Simulation summary

[r²SCAN] Mg2GaGe in P21/m, neutral Ga interstitial, 32-atom cell: largest displacement of a host atom = 0.536 Å
[r²SCAN] Sn3Si3CGe5 in Cm, neutral tin antisite on the silicon site (Sn_Si) (site 1 of 3), 36-atom cell: largest displacement of a host atom = 0.214 Å